{"formula": "Rb₂ReBr₅Cl", "sg": "I4mm, tetragonal", "xc": "r2SCAN+rVV10", "average Rb Bader charge [e]": 0.87, "average Re Bader charge [e]": 1.54, "average Br Bader charge [e]": -0.53, "average Cl Bader charge [e]": -0.60}
{"formula": "holmium cobalt silicide HoCoSi", "sg": "Pnma, orthorhombic", "xc": "r²SCAN", "average Ho Bader charge [e]": 1.47, "average Co Bader charge [e]": -0.68, "average Si Bader charge [e]": -0.79}